Computed values

| crystal | space group | functional | result |
|---|---|---|---|
| Ni1 O3 Sb1 | R3 | PBE+U | atomic volume 12.0 Å³/atom |
| Ge2 Pb1 Se3 | Immm | hybrid DFT (HSE06) | calculated Eg^dir 0.198 eV |